rock-salt AlSb (Fm-3m, cubic) by PET-OMat-S (machine-learned potential) => heat of formation 0.08 eV atom⁻¹; vs measured: AlSb (cubic, F-43m): formation enthalpy = -0.26 eV/atom (298 K)
GeSb2S4 (R-3m, rhombohedral) by LDA (remark: doubtful: it includes the strain energy of another functional's geometry) => heat of formation -0.15 eV atom⁻¹
W2MoGeSi5 (Cm, monoclinic) by AM05 (remark: doubtful: it includes the strain energy of another functional's geometry) => heat of formation -0.46 eV atom⁻¹
In2AlN2Sb (Imm2, orthorhombic) by PET-OMat-S (machine-learned potential) => heat of formation -0.02 eV atom⁻¹
MgNiPCl (I-4m2) by GGA-PBE => heat of formation -0.45 eV atom⁻¹
ilmenite-type NaNbO3 (R-3) by GGA-PBE (remark: doubtful: it includes the strain energy of another functional's geometry) => heat of formation -2.55 eV atom⁻¹; vs measured: NaNbO3 (Pbcm): formation enthalpy = -1315.9 kJ/mol, or -2.7277 eV/atom (298 K)
Pb2CoHgO4 (P4/mmm, tetragonal) by r²SCAN (remark: doubtful: it includes the strain energy of another functional's geometry) => heat of formation -0.88 eV atom⁻¹
Mg6TeSO12 (R-3) by GGA-PBEsol => heat of formation -2.17 eV atom⁻¹
TiTaGe2 (Pmm2, orthorhombic) by GGA-PBE => heat of formation -0.29 eV atom⁻¹
InAlSe3 (R32) by MACE-MPA-0+D3(BJ) (machine-learned potential) => heat of formation -0.63 eV atom⁻¹
CaTiGa4 (P6/mmm) by GGA-PBEsol => heat of formation -0.34 eV atom⁻¹
Na2PtH4 (I4/mmm, tetragonal) by r²SCAN (remark: doubtful: it includes the strain energy of another functional's geometry) => heat of formation -0.45 eV atom⁻¹
Ga3SbTe6 (R3m, rhombohedral) by LDA => heat of formation -0.16 eV atom⁻¹
Hf2CN (C2/m, monoclinic), ordered variant in C2/m by PET-OMAD-S (machine-learned potential) => heat of formation -1.36 eV atom⁻¹
Ti2PdNiSi4 (Pm, monoclinic) by GGA-PBE (remark: doubtful: it includes the strain energy of another functional's geometry) => heat of formation -0.43 eV atom⁻¹
Ta6PdNi6Ga16 (Fm-3m) by GGA-PBE => heat of formation -0.23 eV atom⁻¹
Ba3FeN3 (P63/m) by GGA-PBEsol => heat of formation -0.66 eV atom⁻¹
In3GaSb4 (Cm, monoclinic) by PET-OMat-S (machine-learned potential) => heat of formation -0.11 eV atom⁻¹
Ir2PtNiSi4 (Pm, monoclinic) by rSCAN (remark: doubtful: it includes the strain energy of another functional's geometry) => heat of formation -0.67 eV atom⁻¹
HNiO2 (C2/m, monoclinic) by LDA (remark: doubtful: it includes the strain energy of another functional's geometry) => heat of formation -1.17 eV atom⁻¹; vs measured: HNiO2 (phase not stated): formation enthalpy = -391.2 kJ/mol (298 K)
HfSSe (P3m1, trigonal) by PW91 (remark: doubtful: it includes the strain energy of another functional's geometry) => heat of formation -1.47 eV atom⁻¹
Zr3GeO8 (Pmmm, orthorhombic) by SevenNet-0 (machine-learned potential) => heat of formation -2.85 eV atom⁻¹
TlSbSeTe (Pmm2, orthorhombic) by rVV10 => heat of formation -0.14 eV atom⁻¹
Mg2STe (Cm, monoclinic) by GGA-PBEsol => heat of formation -1.07 eV atom⁻¹
HfZr2TaSe8 (P2/m, monoclinic) by PBE+D3(BJ) => heat of formation -1.18 eV atom⁻¹
PdNi3Si4 (Pm) by PET-OMat-S (machine-learned potential) => heat of formation -0.47 eV atom⁻¹
TaNbO5 (Pm) by vdW-DF-C09 => heat of formation -2.92 eV atom⁻¹
Pb2HfTiO6 (R3m, rhombohedral) by SevenNet-l3i5 (machine-learned potential) => heat of formation -2.43 eV atom⁻¹
IrNiGeSi (Pmn21, orthorhombic) by PET-OMat-S (machine-learned potential) => heat of formation -0.44 eV atom⁻¹
InGa3Te4 (P3m1) by PBE+D3(BJ) => heat of formation -0.28 eV atom⁻¹
FeCoMn4O8 (F-43m) by PBE+U => heat of formation -1.83 eV atom⁻¹
Mo2TiS5Se (P3m1, trigonal) by LDA (remark: doubtful: it includes the strain energy of another functional's geometry) => heat of formation -1.18 eV atom⁻¹